{"compound": "Tl2Se2O5", "space_group": "P1, triclinic", "system": "neutral thallium vacancy (V_Tl) (5-fold site), 27-atom cell", "method": "r2SCAN", "cell spin magnetic moment [μ_B]": 1, "maximum site-projected spin moment [μ_B]": 0.252}
{"compound": "ordered Hf0.25Zr0.75P", "space_group": "P3m1, trigonal", "system": "neutral zirconium vacancy (V_Zr) (site 3 of 3), 32-atom cell", "method": "r2SCAN+SOC", "density of states within about 0.4 eV of the Fermi energy [states/eV per atom]": 0.341}
{"compound": "VMo2 (001) surface", "space_group": "P2_1/m, monoclinic", "system": "14.9 Å film", "method": "HSE06", "calculated band-gap energy [eV]": 0.00}
{"compound": "Ti6VRh5 (010) surface", "space_group": "Cmmm, orthorhombic", "system": "19.3 Å film", "method": "HSE06", "remark": "doubtful: it includes the strain energy of another functional's geometry", "surface energy σ [J/m2]": 1.95}
{"compound": "La2Cr2C3", "space_group": "C2/m, monoclinic", "method": "vdW-DF-cx", "density of states within about 0.4 eV of the Fermi energy [states/eV per atom]": 0.703}
{"compound": "In3Ga2P4Sb", "space_group": "Cm, monoclinic", "method": "HSE06", "calculated band-gap energy [eV]": 1.07}
{"compound": "MoAl (110) surface", "space_group": "Fd-3m, cubic", "system": "8.7 Å film", "method": "EAM (force field)", "surface energy σ [J/m2]": 1.37}
{"compound": "LaFeAl4 (001) surface", "space_group": "Pmma, orthorhombic", "system": "13.8 Å film", "method": "HSE06", "remark": "doubtful: it includes the strain energy of another functional's geometry", "surface energy σ [J/m2]": 1.25}
{"compound": "SbSeCl", "system": "iodine dopant on a selenium site (I_Se) in a sheet, 1 in 10", "method": "r2SCAN", "remark": "doubtful: it includes the strain energy of another functional's geometry", "substitution energy [eV]": 0.61}
{"compound": "Ti3MoSi4", "space_group": "Cmc2_1, orthorhombic", "system": "neutral molybdenum vacancy (V_Mo), 32-atom cell, from the pure elements", "method": "HSE06", "remark": "doubtful: it includes the strain energy of another functional's geometry", "formation energy [eV]": 1.68}
{"compound": "Rb6Ag3Cr3Se2Cl16", "space_group": "P1, triclinic", "system": "far pair", "method": "PET-OMat-S (machine-learned potential)", "pair interaction energy (negative = attractive) [eV]": -0.079}
{"compound": "ScPd6PbGe", "space_group": "P-6, hexagonal", "method": "HISS", "atomic volume [A^3/atom]": 16.4}
{"compound": "ZrSc3N4", "space_group": "Pm-3m, cubic", "system": "phosphorus dopant on a nitrogen site (P_N) (next to 6 Sc), 1 in 16", "method": "LDA", "remark": "doubtful: it includes the strain energy of another functional's geometry", "substitution energy [eV]": 4.08}
{"compound": "Li5NBr2", "space_group": "Immm, orthorhombic", "method": "MS1", "remark": "doubtful: it includes the strain energy of another functional's geometry", "E_f [eV atom⁻¹]": -1.08}
{"compound": "barium zinc tungstate", "space_group": "Fm-3m, cubic", "system": "tantalum dopant on a tungsten site (Ta_W), 1 in 4", "method": "LDA", "remark": "doubtful: it includes the strain energy of another functional's geometry", "substitution energy [eV]": -0.06}
{"compound": "ScZrPSe (11-20) surface", "space_group": "R3m, rhombohedral", "system": "5.5 Å film", "method": "r2SCAN", "calculated band-gap energy [eV]": 0.00}
{"compound": "ordered Nb0.5Ta1.5C", "space_group": "C2/m, monoclinic", "method": "rev-vdW-DF2", "density of states within about 0.4 eV of the Fermi energy [states/eV per atom]": 0.321}
{"compound": "Bi6TeO12", "space_group": "R-3, rhombohedral", "system": "sulfur dopant on an oxygen site (S_O) (next to 1 Te), 1 in 24", "method": "mBEEF", "remark": "doubtful: it includes the strain energy of another functional's geometry", "substitution energy [eV]": 2.66}
{"compound": "β-Si3N4", "space_group": "P63/m", "system": "Ag substituting for Si, 1 in 18", "method": "HSE06", "remark": "doubtful: it includes the strain energy of another functional's geometry", "substitution energy [eV]": 11.30}
{"compound": "Y5AgIn4 (101) surface", "space_group": "P4/mmm, tetragonal", "system": "10.5 Å film", "method": "r2SCAN+SOC", "density of states within about 0.2 eV of the Fermi energy [states/eV per atom]": 0.860}
{"compound": "La2Cd2PSbO2", "space_group": "P4mm, tetragonal", "system": "neutral cadmium-on-antimony antisite defect (Cd_Sb), 32-atom cell, from the pure elements", "method": "N12", "remark": "doubtful", "formation energy [eV]": 1.59}
{"compound": "PbSn2HgTe4", "space_group": "P2/m", "system": "neutral Pb-on-Hg antisite, 32-atom cell, from the pure elements", "method": "PBEsol", "formation energy [eV]": -0.63}
{"compound": "lanthanum vanadium trioxide", "system": "(100)-oriented slab, about 8 Å thick, with Se for the outermost O", "method": "r2SCAN", "net magnetization [μ_B/atom]": 0.40}
{"compound": "LuAlHF5", "space_group": "I4mm", "method": "PBEsol+D3(BJ)", "remark": "doubtful: the cell and its end members may not have kept one structure", "excess enthalpy over a mechanical mixture of Fm-3m LuAlF6 and Fm-3m LuAlH6 [meV per atom]": -1.043}
{"compound": "Sr5Se4Te", "space_group": "I4/m", "system": "(100) surface, 19.9 Å film", "method": "HSE12s+SOC", "ionization energy [eV]": 4.87}
{"compound": "Zr4AlGe7", "space_group": "C2", "system": "neutral Ge vacancy (site 1 of 5), 48-atom cell", "method": "HSE06", "density of states within about 0.4 eV of the Fermi energy [states/eV per atom]": 0.237}
{"compound": "Ti4AuInC2", "space_group": "P-6m2", "system": "Pb substituting for In, 1 in 4", "method": "rev-vdW-DF2", "density of states within about 0.4 eV of the Fermi energy [states/eV per atom]": 0.611}
{"compound": "Sc4AsS2", "space_group": "P2_1/m, monoclinic", "system": "silicon dopant on an arsenic site (Si_As), 1 in 4", "method": "SevenNet-0 (machine-learned potential)", "substitution energy [eV]": 0.19}
{"compound": "half-Heusler ZrNiGe", "space_group": "F-43m", "system": "(110) surface, 10.3 Å film", "method": "HSEsol+SOC", "remark": "doubtful: it includes the strain energy of another functional's geometry", "surface energy σ [J/m2]": 2.48}
{"compound": "TiSi2C3", "space_group": "Cm, monoclinic", "system": "neutral carbon vacancy (V_C) (site 2 of 6), 48-atom cell", "method": "r2SCAN", "cell spin magnetic moment [μ_B]": 2, "maximum site-projected spin moment [μ_B]": 0.421}
{"compound": "brookite titanium(IV) oxide (010) surface", "system": "9.2 Å film", "method": "r2SCAN", "avg. NN distance r_NN [angstrom]": 1.855, "slab thickness between the outermost nuclei [angstrom]": 8.823, "shortest nearest-neighbor distance [angstrom]": 1.792}
{"compound": "Rb2AgAuH6 (100) surface", "space_group": "I4/mmm, tetragonal", "system": "11.7 Å film", "method": "WC", "conduction band minimum below the vacuum level [eV]": 2.24}